Calculated properties

crystal	space group	case	theory	remark	result
bilayer of PtSSe (S-Pt-Se from the bottom) on GaS sliding from AbbA BaC to AbbA CbA stacking	-	sites lettered from the bottom, anions in capitals, strained to a common lattice	r²SCAN+rVV10	not checked against measurements	interlayer binding energy (in AbbA CbA stacking) 17.10 meV/Å²; energy barrier for interlayer sliding away from AbbA CbA stacking 18.95 meV per unit cell; sliding barrier per area (out of AbbA CbA stacking) 1.697 meV/Å²; interlayer slip barrier from AbbA BaC stacking 15.10 meV per unit cell
TiSi2	Cmcm, no. 63	vacancy-mediated migration of nickel, on Ti's site, paired with a vacancy of Ti, axes a < c < b, rich limits set by the pure elements or spontaneous vacancies, ignoring other compounds	optB86b-vdW on r²SCAN geometries	the same calculation in r2SCAN missed its lab check; diffusion in real samples may be far faster	activation energy of diffusion with equilibrium vacancies, Ti-rich 6.33 eV; activation energy of diffusion with equilibrium vacancies, Si-rich 4.63 eV
a-InGaZnO (In:Ga:Zn = 1:1:4)	-	O atom (bonded to 3 In; 3.98 Å from the defect) at interstitial H (charge +1; as a hydroxyl; nearest metals Zn at 2.4 Å, Zn at 2.5 Å, Zn at 2.5 Å, Zn at 2.7 Å and In at 3.2 Å)	HSE06 on r²SCAN geometries	such values missed their lab check; a learned potential made the glass	nuclear quadrupole coupling constant C_Q of ¹⁷O 4.15 MHz
wurtzite GaN	-	defect pair of a nitrogen monovacancy and phosphorus replacing nitrogen, net spin 1 μB at charge 0 and 0 μB at charge -1	r2SCAN	-	configuration coordinate displacement ΔQ for the 0/-1 transition 2.55 amu^½ Å; largest shift in atomic position between the relaxed 0 and -1 charge states 0.16 angstrom
amorphous In-Ga-Zn oxide (In:Ga:Zn = 1:4:1)	-	O atom (bonded to 1 In, 1 Ga and 1 Zn; 2.64 Å from the defect) at an O vacancy holding two H (charge 0; as two H on metals; the missing O was bonded to 1 In, 1 Ga and 2 Zn; nearest metals Zn at 1.9 Å, Zn at 2.0 Å, In at 2.2 Å, Ga at 2.3 Å and Ga at 3.6 Å)	HSE06 on r²SCAN geometries	such values missed their lab check; a learned potential made the glass; includes a lasting rearrangement of the glass	nuclear quadrupole coupling constant C_Q of ¹⁷O 4.15 MHz
molybdenum thermal ALD on Mo(111), precursor MoOCl4, second reactant O2, third reactant H2	-	doses: 10 Pa for 2 s then 100 Pa for 10 s then 100 Pa for 10 s, with 5 s purges	a mean-field microkinetic model on RPBE//rev-vdW-DF2 (worse than guessing on published processes)	this model missed its lab check; a real surface may go on oxidising; saturation is unsure, as dense layers rebuild the surface; no growth of Mo, with solid Mo4O11 favoured; that may be false, as this functional puts deposition too far uphill; the cycles swing, perhaps falsely, and their mean is taken	net Mo atom uptake per ALD cycle at 300 °C 0.00 atoms/nm²
Ga vacancy with added 3 H near the interface of Al2O3 on GaN(0001)	-	0.8 Å into the GaN from interface 1, the Ga face, (0001), of GaN against Al2O3	r2SCAN	one site in one model; the defect moves or rebonds away from this site; includes a wider rearrangement of the stack; an unsure charge correction; not checked against measurements	energy required to remove 3 H as free atoms, with the charge staying at +4 10.84 eV
H_i in a-In-W-O (In:W = 5:1)	-	165-atom sample no. 5	r²SCAN + transition-state theory	a learned potential made the glass; the activation energy is too high, to judge by measurements on In-Ga-Zn oxides	log₁₀(D / cm² s⁻¹) at 100 °C for EF = E_CBM, including trapping at q = -1 -15.4; log₁₀(D / cm² s⁻¹) at 200 °C for EF = E_CBM, including trapping at q = -1 -12.6; log₁₀(D / cm² s⁻¹) at 300 °C for EF = E_CBM, including trapping at q = -1 -10.8; log₁₀(D / cm² s⁻¹) at 400 °C for EF = E_CBM, including trapping at q = -1 -9.5
Pca2₁ ZrO2 with Al on 6.25% and Ta on 6.25% of the cation sites	-	(001) film at 0% biaxial strain, one quasi-random Zr28Al2Ta2O64 cell, uniform polarization reversal through the tetragonal structure	r²SCAN+rVV10	-	cell volume per cation at the saddle point 33.55 Å³; calculated E_gap (at the transition state) 4.32 eV
a-InZnO (In:Zn = 1:3)	-	Zn atom (bonded to 5 O; 3.86 Å from the defect) at an O vacancy with one H 2.5 Å away (charge -1; as H on metal; the missing O was bonded to 1 In and 3 Zn; the metals nearest to the vacant site are Zn at 1.5 Å, Zn at 1.7 Å, In at 2.1 Å, Zn at 2.1 Å and Zn at 3.1 Å)	r2SCAN	not checked against measurements; a learned potential made the glass; it may ionize in a larger cell; metals trap two of the electrons, and in HSE06 such forms are almost never as stable as charge +1; without the cell's charged background, about 0.2 eV higher per unit of positive charge; with the core hole its sign may differ	Zn 1s BE shift (initial state only) vs. mean Zn BE of the defect-free film 0.18 eV; initial-state Zn 1s core-level shift (CLS) from the same atom's binding energy in the pristine structure 0.10 eV
gas-phase formation of Rh(PH2)(CO)2 and CH3CHCH2 from Rh(CH2CHCH2)(CO)2 and PH3 by protonolysis	-	-	PW6B95-D3(BJ)//ωB97X-D3(BJ)	the same calculation in ωB97M-V missed its lab check on transition metals' reaction enthalpies	ΔH of reaction at 298 K 65.7 kJ mol⁻¹
Ru	P63/mmc, no. 194	Cu_Ru-C_i pair, 96-site supercell, 1.96 Å apart, sharing 4 host neighbours, C beside 5 Ru	r2SCAN	-	d_min(C-Ru) 1.99 angstrom
the reaction Ni(CH2CHCH2)(Cp)* → Ni(cyclo[CCHCHCHCH])(CH2CHCH2)* + H* on Ni/Si-terminated NiSi(111) precovered with 4.3 I per nm²	-	1.16 nm² cell	harmonic transition-state theory on r²SCAN+rVV10//rev-vdW-DF2	the same calculation in rev-vdW-DF2 missed its lab check on clean surfaces' barriers; the barrier may be too high, as the path starts above the reactants' lowest state; the layer rearranges into a higher form than its reference, and a lower one may exist; any barrier to entering the layer is left out; may be too fast, as any rise to the separated fragments isn't counted	common logarithm of the reaction probability per surface collision from the gas phase at 300 °C, layer blocking not included -3.8
monoclinic HfO2	-	defect pair of zirconium replacing hafnium and carbon replacing oxygen, charge +1, spin 1/2, on the O site with 3 Hf at a mean 2.08 Å, about C1 symmetry, nucleus: Zr with 6 O at 2.08 to 2.22 Å and 1 C at 2.14 Å, part of the defect, 2.14 Å from the atom with the most spin	HSE06	the isotropic part lacks core polarization	anisotropic component (A∥ − A_iso)/2 of the ⁹¹Zr hyperfine tensor -2.27 MHz
Au_4 cluster on α-cristobalite SiO2(101) (2.4 OSiMe3/nm², 2.4 OH/nm²)	-	lowest heaped or upright form	r²SCAN+rVV10	may include a change of the surface itself; an atom lies within the surface	minimum Au-Au interatomic distance in the cluster 2.52 angstrom; d_min to surface H 1.89 angstrom; total Bader charge of the cluster -0.08 e; net Hirshfeld spin moment of the cluster 0.0 μB; cluster–support adhesion energy, E_adh (gas-phase cluster fixed in the adsorbed geometry as reference, positive for binding) 2.16 eV
h-BN	-	boron-on-nitrogen antisite, net spin 1 μB at charge -1 and 0 μB at charge -2	HISS	one vibration describes it poorly; such values missed their lab check	Huang–Rhys factor S for relaxation in charge state -1 from the geometry of charge state -2 33; 1D effective phonon energy ħΩ, charge -1, -1/-2 CCD 39 meV; Huang–Rhys factor S for relaxation in charge state -2 from the geometry of charge state -1 13; 1D effective phonon energy ħΩ, charge -2, -1/-2 CCD 65 meV; free-to-bound emission linewidth at 0 K (hole capture in charge state -2) 0.57 eV